Simulation summary

Cs4TlPb2BiO6 (space group P21) | HSE | total magnetic moment per atom 0.00 μB/atom
Y5RhAu9 (space group I4, No. 79) | r²SCAN | total magnetic moment per atom 0.00 μB/atom
orthorhombic V2O5 (space group Pmmn, No. 59) | r2SCAN+rVV10 | total magnetic moment per atom 0.00 μB/atom
Pd2Be3B (space group R-3m, No. 166) | DFT-LDA | total magnetic moment per atom 0.00 μB/atom